When Cs2OsO5 [P6_3/mmc] is calculated with the learned potential PET-MAD, the height above the crystal of the lowest other structure found, as a learned potential alone relaxes both is -25 meV per atom.